DFT results

Q: What does DD-PBE0 on HSE06 geometries give for a Hf_Al-Ti_Al pair in wurtzite AlN (charge +1, spin 1/2, about Cs symmetry, nucleus: Al with 4 N at 1.88 to 1.93 Å, 2.99 Å from the atom with the most spin)?
A: The ²⁷Al quadrupolar coupling constant is 4.22 MHz and the site spin magnetisation (Voronoi-cell integration) is 0.008 electrons.

Task: estimate the DD-PBE0 on HSE06 geometries result for a v_O-H_i pair in theta-Al2O3 (charge 0, spin 1/2, on the O site with 3 Al at a mean 1.79 Å, about Cs symmetry, nucleus: Al with 1 H at 1.72 Å and 5 O at 1.85 to 2.01 Å, 3.37 Å from the atom with the most spin) (remark: this charge is never the stable one; the sign means little, as η is near 1).
Answer: ²⁷Al quadrupolar coupling constant 4.70 MHz